DFT results

We ran DFT-r2SCAN on Ti4Cr2C3As3 (C2/c) and found that its E_form is -0.71 eV atom⁻¹.

When Sc5Te3 (P63/mcm) is calculated with DFT-r2SCAN, the E_form is -0.92 eV atom⁻¹.

We ran r2SCAN+U on Sr3NiRh2O9 (P-3m1) and found that its E_form is -1.91 eV atom⁻¹.

When Y2Sc3S6 (C2/m) is calculated with DFT-r2SCAN, the E_form is -2.27 eV atom⁻¹.

We ran DFT-r2SCAN on Fe4Rh5In (P4/mmm) and found that its E_form is -0.29 eV atom⁻¹.

We ran DFT-r2SCAN on Ni5CuB2 (Immm) and found that its E_form is -0.14 eV atom⁻¹.

When body-centered cubic Rb is calculated with DFT-r2SCAN, the E_form is 0.00 eV atom⁻¹.

We ran DFT-r2SCAN on V8Cr2Mn (C2/m) and found that its E_form is -0.01 eV atom⁻¹.

We ran r2SCAN+U on Sr5Ca3CoFe7O24 (Cm) and found that its E_form is -2.17 eV atom⁻¹.

We ran DFT-r2SCAN on La3Pd8Au (R3m) and found that its E_form is -0.79 eV atom⁻¹.

We ran DFT-r2SCAN on CaMg2Ag4Zn (R-3m) and found that its E_form is -0.15 eV atom⁻¹.

When Sr3LaPd8 (R3m) is calculated with DFT-r2SCAN, the E_form is -0.70 eV atom⁻¹.

We ran DFT-r2SCAN on Sr5Al5Sn (P-6m2) and found that its E_form is -0.42 eV atom⁻¹.

When Hf3TiZn2 (P4/mmm) is calculated with DFT-r2SCAN, the E_form is -0.15 eV atom⁻¹.

When CuCoTeO6 (Pc) is calculated with r2SCAN+U, the E_form is -0.98 eV atom⁻¹.

We ran DFT-r2SCAN on LaRhIrGa2 (I-4m2) and found that its E_form is -0.86 eV atom⁻¹.

We ran r2SCAN+U on Fe2WO6 (Pnnm) and found that its E_form is -1.85 eV atom⁻¹.

When Sr2MgAu3Ge4 (P-4m2) is calculated with DFT-r2SCAN, the E_form is -0.54 eV atom⁻¹.

When Sc4Ir2Au (R-3m) is calculated with DFT-r2SCAN, the E_form is -0.93 eV atom⁻¹.

We ran r2SCAN+U on CsMn4O8 (C2/m) and found that its E_form is -1.94 eV atom⁻¹.

When ScPt5B (P4/mmm) is calculated with DFT-r2SCAN, the E_form is -0.73 eV atom⁻¹.

We ran DFT-r2SCAN on Sr2Mg3Au6 (R-3c) and found that its E_form is -0.66 eV atom⁻¹.

When pyrite-type MgTe2 (Pa-3) is calculated with r2SCAN+rVV10, the E_form is -0.72 eV atom⁻¹.

When Ir8In (I4/mmm) is calculated with DFT-r2SCAN, the E_form is 0.07 eV atom⁻¹.

We ran DFT-r2SCAN on Nb5Si4 (P41212) and found that its E_form is -0.65 eV atom⁻¹.

We ran DFT-r2SCAN on Ru4CuAl5 (P4/mmm) and found that its E_form is -0.66 eV atom⁻¹.

We ran DFT-r2SCAN on YPuO5 (C2/c) and found that its E_form is -2.91 eV atom⁻¹.

When K2AgZnCl5 (Cmc21) is calculated with r2SCAN+rVV10, the E_form is -1.65 eV atom⁻¹.

When BaIn2Te2Se2 (Cccm) is calculated with r2SCAN+rVV10, the E_form is -1.09 eV atom⁻¹.

When Y6Ge2AsSe3 (C2/m) is calculated with r2SCAN+rVV10, the E_form is -1.79 eV atom⁻¹.

We ran DFT-r2SCAN on K3TeO3F3 (R3) and found that its E_form is -2.15 eV atom⁻¹.

When Ca2PtCuN (P4/mmm) is calculated with DFT-r2SCAN, the E_form is -0.72 eV atom⁻¹.